Calculated properties

| Compound | Space group | Case | Theory | Remark | Magnetic moment per atom [μB/atom] |
|---|---|---|---|---|---|
| Cl4FeLi | #65 | - | DFT (PBE) | not the ground state | 0.8 |
| AlAsCe2Co2 | #99 | - | r2SCAN meta-GGA | - | 0.4 |
| Fe3Li3O8Pd | #166 | +1.6% biaxial strain in the (0001) plane, other dimensions held | DFT (PBEsol) | - | 1.0 |
| Fe3MnPd2Pt2 | #99 | on the lattice of MnFe3Pd2Ni2 | DFT (PBE) | - | 1.7 |
| Co4NV4 | #44 | -2% uniaxial strain along [010] | DFT (PBEsol) | - | 0.1 |
| Co2Cs2O5Rb4 | #136 | - | PBE+U | - | 0.0 |
| Mn5Pd3Pt2 | #10 | - | r2SCAN meta-GGA | - | 2.3 |
| Ni2BiPO6 | Cmcm | - | PBE+U | - | 0.0 |
| C3CrTa2 | #71 | +2% biaxial strain in the (001) plane | revPBE | - | 0.4 |
| FeLiO4W | #95 | - | r2SCAN meta-GGA | - | 0.4 |
| MnZnTe2 | P-4m2 | - | DFT (PBE) | not the ground state | 1.2 |
| Os3Si | Fm-3m | on the lattice of Mo3Si | DFT (PBE) | doubtful | 0.0 |